DFT results

r2SCAN+U gives Mn15O16 (P4/mmm) a calculated energy band gap of 0.85 eV.
HSE06 gives K2MgSnS4 (I-42m) a calculated energy band gap of 3.63 eV.